Simulation summary

compound; space group; theory; remark; result
ordered AlP0.25As0.5Sb0.25; Pmm2; PBEsol; -; volume 23.6 Å³ per atom
Tl2AsF5; I4mm; HSE06; without LO-TO splitting; top optical phonon 622 cm⁻¹